Computed values

Zr₂Al₂Si₂C₅ (space group #166), B-on-C substitution (4-fold site), substituted fraction x = 1/15 | DFT-r2SCAN | density of electronic states g(E) within roughly 0.4 eV on either side of the Fermi level: 0.108 states/eV per atom